{"formula": "the gas-phase oxidative addition RuH2(PF3)3 + H2 → RuH4(PF3)3", "xc": "ωB97M-V//ωB97X-D3(BJ)", "Eckart tunneling factor at the highest transition state (100 °C)": 1, "Eckart tunneling factor at the highest transition state (200 °C)": 1, "Eckart tunneling factor at the highest transition state (300 °C)": 1, "Eckart tunneling factor at the highest transition state (400 °C)": 1}